Simulation summary

Task: estimate the r2SCAN result for Cu2FeGeS4 (I-42m).
Answer: gravimetric heat capacity at constant volume (298 K) 0.468 J g⁻¹ K⁻¹